DFT results

Compound, Case, Functional, Remark, Result
gas-phase ion-pair dissociation e⁻ + LuCl3 → LuCl2⁺ + Cl⁻ + e⁻, -, CCSD(T)//ωB97X-D3(BJ), not checked against measurements, reaction threshold energy from thermochemistry at 0 K 8.59 eV
model 3 of the SiO2/Si(001) interface, "Si vacancy (charge -1; spin moment 1 μB; 4.8 Å into the Si from the interface; nearest its centre are Si at 0.8 Å, Si at 2.1 Å and Si at 2.1 Å) in a stack", PBEsol on HSE06 geometries, atoms' shifts narrowly missed their lab check; one small model of the interface; atoms move off their sites, initial-state contribution to the defect-induced Si 2p binding-energy shift ΔEB of an individual atom 3.5 Å from the defect center (algebraically higher of 2 distinct shifts at that distance) -0.12 eV; defect-induced initial-state Si 2p CLS of a single atom at 3.6 Å from the centre of the defect -0.22 eV; initial-state contribution to the defect-induced Si 2p binding-energy shift ΔEB of an individual atom 3.7 Å from the defect center (algebraically lower of 2 distinct shifts at that distance) -0.31 eV; initial-state contribution to the defect-induced Si 2p binding-energy shift ΔEB of an individual atom 3.7 Å from the defect center (algebraically higher of 2 distinct shifts at that distance) -0.23 eV; initial-state contribution to the defect-induced Si 2p binding-energy shift ΔEB of an individual atom 3.8 Å from the defect center (algebraically lower of 2 distinct shifts at that distance) -0.41 eV; initial-state contribution to the defect-induced Si 2p binding-energy shift ΔEB of an individual atom 3.8 Å from the defect center (algebraically higher of 2 distinct shifts at that distance) -0.32 eV
bare Co(0001), "reaction Hf(NMe2)4 → C8H23HfN4* + H* (by C-H scission; Hf(NMe2)4 = tetrakis(dimethylamido)hafnium) at a full inhibitor layer of aniline (bound by aniline → C6H6N* + ½ H2; 2.0 per nm²), 1.47 nm² cell", r²SCAN+rVV10, "not checked against measurements; an unconfirmed saddle; the inhibitors move aside, over an unknown barrier", ETS relative to the separated reactants -0.31 eV; activation barrier relative to the adsorbed state 0.56 eV
a-HfO2 with an OH site density of 6.7 sites/nm², "tricarbonyl(trimethylenemethane)ruthenium adsorbed on a full inhibitor layer of trimethoxy(propyl)silane (bound by Si(nPr)(OMe)3 + H* → SiC5H13O2* + CH4O; 2.5 per nm²), 1.19 nm² cell, gas at 10 Pa", transition-state theory on optB88-vdW//r²SCAN+rVV10, not checked against measurements; one patch of a glass that a learned potential made; with estimated vibrations, "log10 of the fractional coverage of physisorbed or chemisorbed intact molecules in equilibrium with the gas at 250 °C, not counting reactions -8.0"
amorphous form of InGaZnO4, "O atom (bonded to 2 In, 1 Ga and 1 Zn; 2.94 Å from the defect) at an O vacancy holding one H (charge -1; as H on metal; the missing O was bonded to 2 In, 1 Ga and 1 Zn; nearest metals In at 2.1 Å, Ga at 2.1 Å, Zn at 2.2 Å, In at 2.3 Å and Zn at 3.3 Å)", LAK on r²SCAN geometries, "such values missed their lab check; a learned potential made the glass; it may ionize in a larger cell; metals trap two of the electrons, and in HSE06 such forms are almost never as stable as charge +1", ¹⁷O NMR quadrupolar coupling parameter C_Q 2.07 MHz
wurtzite Al0.67Sc0.33N with Si on 2.08% of the cation sites and C on 2.08% of the anion sites, "stress-free, one quasi-random Al31Sc16SiCN47 cell", r²SCAN+rVV10, -, effective number of nearest neighbors of N 3.8; average bond distance of N to its bonded neighbors 1.941 angstrom; effective number of nearest neighbors of C 3.3; average bond distance of C to its bonded neighbors 1.967 angstrom
wurtzite GaN with Zn on 16.7% of the cation sites and Ta on 8.33% of the cation sites, "stress-free, one quasi-random Ga36Zn8Ta4N48 cell, lowest unconstrained path found for polarization reversal in 48 formula units", r²SCAN+rVV10, -, volume per cation site (TS) 23.84 Å³; c/a at the transition state 1.634; calculated band gap Eg (at the transition state) 1.8 eV
surface reaction Si2H6* + Cl* ⟶ SiH3SiH2* + HCl* on the Ni/Si-terminated NiSi(111) slab, -, rev-vdW-DF2, not checked against measurements, ΔE of reaction with adsorbates at infinite separation 0.63 eV
Ga_W point defect in suspended monolayer 2H-WS2, -, rev-vdW-DF2, such values missed their lab check, (0/+1) thermodynamic transition level above the valence band edge -0.04 eV; (0/+1) thermodynamic transition level below the conduction band edge 1.90 eV; position of the +1/0 defect transition level relative to E_vac -5.97 eV; (−1/0) thermodynamic transition level above the valence band edge 1.03 eV; (−1/0) thermodynamic transition level below the conduction band edge 0.83 eV; position of the 0/-1 defect transition level relative to E_vac -4.89 eV
HfO2/SiO2 on Si(001) (model 2), O atom (bonded to 1 Si at 1.60 Å and 1 Hf at 1.97 Å with an angle of 146°; 0.8 Å into the amorphous SiO2 from the SiO2/HfO2 interface nearest the channel's lower face) in a stack, PBEsol ΔSCF on HSE06 geometries, atoms' shifts narrowly missed their lab check; one small model of the interface, "O 1s binding energy shift with respect to the average peak position within the amorphous SiO2 on the upper surface of the channel -1.59 eV; initial-state component of the O 1s binding-energy shift, referenced to the average peak position inside the a-SiO2 on the channel's top surface -1.15 eV; final-state contribution to the O 1s core-level shift relative to the mean line inside the amorphous SiO2 on the upper face of the channel -0.44 eV"
N in place of O at the 180° domain wall on (010) in polar orthorhombic (Pca21) Hf0.5Zr0.5O2, "with the tetragonal pattern reversed and the polar layers in register, which is locally Pbca, cations ordered in planes that alternate along c, at +1% biaxial strain across the polar axis, charge -1, defect at (0.25, 0.25, 0.25) of the non-polar parent's cell, 4-fold O site, one defect per 53 Å² of wall, wall moving with oxygen crossing the cation plane", r²SCAN on r²SCAN+rVV10 geometries, "not checked against measurements; uncorrected for its images' field, which can attract the wall", "barrier to the wall stepping through the defect in the more favourable direction 0.825 eV; activation energy of the single wall step that crosses the defect, taken in the harder direction 0.848 eV; largest overall uphill energy for the domain wall to get past the defect, easier of the two directions 0.894 eV; highest overall energy barrier for domain-wall motion past the defect in the harder direction 0.924 eV"
gas-phase dissociative electron attachment e⁻ + ZnCl(acac) → ZnCl⁻ + acac, acac: acetylacetonato, r²SCAN-D4//ωB97X-D3(BJ), not checked against measurements, reaction threshold energy from thermochemistry at 0 K 2.03 eV
single Si vacancy in the near-interface region of Si4O5N2 on (001)-oriented Si, "1.8 Å into the Si from interface 2, at a site bonded to 4 Si", HSE06, one site in one model; one charge is only metastable; includes a wider rearrangement of the stack; not converged with the cell's size; this method missed its lab check; includes rebonding, "defect level for the vertical transition from charge +1 to 0, measured from the silicon valence band edge 0.25 eV; structural relaxation energy after vertical charging, q = +1 to q = 0 0.42 eV; defect level for the vertical transition from charge 0 to +1, measured from the silicon valence band edge 0.09 eV; configuration-coordinate difference ΔQ between the +1 and 0 charge states 13.9 amu^½ Å"
TiN(111)/Hf0.5Zr0.5O2 (orthorhombic)/TiN(111) + 5.6 O/nm², "Ti atom (bonded to 3 N at 1.99 to 2.09 Å, 2 O at 2.15 Å and 1 F at 2.42 Å; bonded to the added F; in the electrode's outer plane that the polarization points away from) at F on O's site (1.3 Å outside the electrode's outer plane that the polarization points away from) in a stack", PBEsol ΔSCF on r²SCAN geometries, atoms' shifts narrowly missed their lab check; one small model of the interface; the oxide has a head-to-head domain wall, "EB(Ti 2p, with defect) − EB(Ti 2p, same atom without defect) -0.21 eV; Ti 2p initial-state shift referenced to the same atom without the defect -0.26 eV; core-hole screening contribution to the Ti 2p shift with respect to the same atom in the absence of the defect 0.05 eV"
the reaction Si3H8* → SiH3SiH2* + SiH3* on Si-terminated PtSi(011) (axes b < a < c), -, harmonic transition-state theory on optB88-vdW//rev-vdW-DF2, the same calculation in rev-vdW-DF2 missed its lab check on barriers, "log10(kf/s⁻¹) at 200 °C 5.5; log10(kf/s⁻¹) at 300 °C 6.7; log10(kf/s⁻¹) at 400 °C 7.5; log10 kb (s⁻¹ per site, unit coverages) at 300 °C -6.2; log10 of the fraction of gas-phase collisions with the surface that lead to reaction at 300 °C -4.9"
a 3-atom Ta cluster on bare TiN(100), "lowest form found, unreacted with the surface", RPBE, the same calculation in r2SCAN+rVV10 missed its lab check, "Eb/n relative to isolated adatoms (positive = attractive) 1.58 eV; energy required to detach a single atom from the cluster onto the bare surface as an isolated adatom 2.21 eV; E_form per atom (vs. bulk metal) 2.47 eV; cohesive energy per atom of the adsorbed cluster, including its bonding to the surface, vs. free atoms (positive = bound) 5.01 eV"
ML BN/ML In2Te3 vdW heterostructure (In2Te3 in the polar α-In2Se3 phase), "√3×√3 on 1×1 cells, rotated by 30°, the polar layer strained to fit, the polar layer's dipole towards BN, which lies on its fourfold side", HSE06 on r²SCAN+rVV10 geometries, not checked against measurements, calculated band gap Eg 1.3 eV
surface-hydroxylated (0001) α-Al2O3 (areal density of bridging OH = 15.3 nm⁻²), "intact adsorbed GeCl2, coverage 0.73 per nm²", r²SCAN on r²SCAN+rVV10 geometries, -, ΔVL on adsorption with respect to the adsorbate-free substrate 1.15 eV
"amorphous mixed oxide of indium, gallium and zinc in the atomic proportions 2:1:3", "O atom (bonded to 1 In and 3 Zn at 1.95 to 2.27 Å), defect-free, quenched sample 1", LAK on r²SCAN geometries, such values missed their lab check; a learned potential made the glass, ¹⁷O NMR quadrupolar coupling parameter C_Q 4.80 MHz
AlN, "point defect Al_i, charge +1, atom: Al with 3 N at 1.82 to 1.91 Å and 6 Al at 2.36 to 2.49 Å, part of the defect", PBEsol ΔSCF on r²SCAN geometries, "such values missed their lab check, which had only other elements", Al 2p BE shift vs. pristine crystal -0.56 eV
the aqueous cleavage of the Si-Si bond of SiH(SiH3)(OH)-SiH3 (a cluster model of silicon) by OH⁻, "3 further explicit waters, etchant at 1 mol/L, associative path", r²SCAN-D4/SMD//B3LYP-D4, this method missed its lab check, "complexation free energy at 25 °C (reactant complex minus separated reactants) -19.3 kJ mol⁻¹; relative Gibbs energy of TS1 (Si-O formation, 25 °C, separated reactants taken as zero) 34.4 kJ mol⁻¹; ΔG of the first intermediate (adduct) vs. separated reactants at 25 °C 17.8 kJ mol⁻¹; ΔG(separated reactants → TS2) for Si–Si bond cleavage at 25 °C 24.5 kJ mol⁻¹; Gibbs free energy of the second intermediate (bond cleaved, new group on the central atom) relative to the separated reactants at 25 °C -4.9 kJ mol⁻¹; relative Gibbs energy of the third transition state (hydrogen transfer, 25 °C, separated reactants = 0) -9.8 kJ mol⁻¹"
gaseous SnH2(NMe2)⁻, "singlet, anion of: (dimethylamido)dihydridotin", ωB97X-D3(BJ), -, minimum center–ligand bond length r(Sn–H) 1.794 angstrom; longest center-to-ligand Sn–H distance 1.815 angstrom; Sn–N interatomic distance 2.138 angstrom; θ(H–Sn–H) 92 deg; smallest H–Sn–N valence angle 93 deg; maximum bond angle θ(H-Sn-N) 94 deg
reaction Co(Me-amd)* → Co* + Me-amd* on Al/Co-terminated CoAl(110), "Me-amd: N,N'-dimethylacetamidinate", harmonic transition-state theory on rev-vdW-DF2, this method missed its lab check on barriers; the program warned about an electronic state, "log10(kf/s⁻¹) at 200 °C 10.6; log10(kf/s⁻¹) at 300 °C 11.0; log10(kf/s⁻¹) at 400 °C 11.3; log10 kb (s⁻¹ per site, unit coverages) at 300 °C 8.3"
first intermediate along the pathway for aqueous In–N cleavage by H3PO4 in InN modeled as the In(OH)2(H2O)-NHIn(OH)2(H2O) cluster, "3 further explicit waters, etchant at 1 mol/L, a path on which the metal first binds the new group; at this point: with the bond whole and a new group other than water on the metal", B3LYP-D4/C-PCM, -, In(central)–N(leaving) bond length 2.159 angstrom
Hf-substituted perovskite BaTiO3 (5 Hf on Ti sites per 8 formula units), "one quasi-random cell, stress-free, space group Amm2, pseudocubic axes a ≤ b ≤ c", r²SCAN+rVV10, not checked against measurements, a 4.082 angstrom; lattice parameter b 4.124 angstrom; lattice parameter c 4.124 angstrom; cell volume per formula unit 69.44 Å³; average bond angle at the anions bridging octahedra 176.7 deg; largest departure of a unit-cell angle from 90° 0.1 deg
"wz-GaN:Ca,Si with 12.5% Ca and 12.5% Si as percentages of all cation sites", "stress-free, one quasi-random Ga36Ca6Si6N48 cell", LDA, not checked against measurements, thickness coupling coefficient kt² 2.6 %
amorphous Si36F8O68 representing fluorosilicate glass (SiOF) with 7 at.% F, "reaction Si-F + H2 → Si-H + HF of one molecule with one Si-F bond, at one 1.58 Å bond picked as typical, with the attacked Si bonded to F at 1.58, O at 1.60, O at 1.61 and O at 1.61 Å, and the leaving F to 1 Si, at the transition state", r²SCAN+rVV10, the glass is a bond-switching model, attacked-Si Bader charge 3.21 e; QTAIM charge of the leaving F atom -0.77 e; q_Bader(attacking H of the molecule) -0.53 e; QTAIM charge of the transferred H atom 0.52 e
TiO2 (rutile), "(101) film at +0.5% biaxial strain, space group P1, the ideal rutile cell's axes", PBEsol on r²SCAN+rVV10 geometries, not checked against measurements; its symmetry isn't settled, "average titanium Born charge along a 6.22 e; avg. Ti Born effective charge (BEC, bb component) 6.25 e; mean Born effective charge Z*cc of Ti 7.67 e; average oxygen Born charge along a -3.11 e; avg. O Born effective charge (BEC, bb component) -3.12 e; mean Born effective charge Z*cc of O -3.84 e"
0.25 ML O(fcc)/Ir(111)-(2×2), "Mo atom (bonded to 5 C and O, and to O of the surface) of intact adsorbed Mo(CO)6, coverage 0.98 per nm²", r²SCAN ΔSCF on r²SCAN+rVV10 geometries, "its lab check passed, but had no case like this; partly dissociated, with a bond stretched by over 18%; its calibration, in a metal, may not carry over; at best metastable, as a reacted form is lower; a bond of the surface opens; less sure for a transition metal in a compound", "Mo 3d5/2 binding energy (referenced to the Fermi level, calibrated to one measured line) 228.16 eV"
a-SiO2 with an OH site density of 4.1 sites/nm², "reaction Mo(CO)6 → Mo(CO)5* + CO at a full inhibitor layer of (dimethylamino)trimethylsilane (bound by SiMe3(NMe2) + H* → SiC3H9* + C2H7N; 2.8 per nm²), less one molecule per cell,, 1.45 nm² cell, gas at 10 Pa", transition-state theory on r²SCAN+rVV10, not checked against measurements; one patch of a glass that a learned potential made; the slab has a lower form; with estimated vibrations, "Arrhenius activation energy of the surface reaction starting from the adsorbed state at 250 °C 1.39 eV; base-10 logarithm of the Arrhenius A factor for reaction from the adsorbed precursor state in s⁻¹ at 250 °C 12.8; lg(k/s⁻¹) for the reaction starting from the adsorbed state, 250 °C -0.6; base-10 logarithm of the reverse rate coefficient in s⁻¹ at 250 °C 9.6; Ea,des of the gaseous product at 250 °C (Arrhenius) 0.09 eV; log₁₀ of the Arrhenius prefactor for desorption of the gaseous reaction product, in s⁻¹, at 250 °C 13.5"
amorphous Si3N4 network, "reaction Si-N + NH3 → Si-NH2 + H-N of one molecule with one Si-N bond, at one 1.74 Å bond picked as typical, with the attacked Si bonded to 4 N, and the leaving N to 3 Si at angles of 109° and 130° to the bond", PBE0-D3(BJ) on r²SCAN+rVV10 geometries, a learned potential made the glass, "calculated band gap Eg at Γ of the pristine host (no molecule present) 4.89 eV; calculated cell bandgap at the Γ point with the molecule adjacent, prior to reaction 4.83 eV"
t-ZrO2 (space group P42/nmc) co-doped with 12.5% Gd and 6.25% Ti on cation sites plus 3.12% compensating V_O per O site, "stress-free, one quasi-random Zr26Gd4Ti2O62 cell", LDA, "the same calculation in r2SCAN+rVV10 missed its lab check; the cell is held, and may deform if free", "εr^S (static, mean) 32.4; smallest principal component of the clamped static dielectric tensor 28.5; intermediate principal static dielectric constant (strain-clamped) 33.9; highest principal static k value at fixed strain 34.7"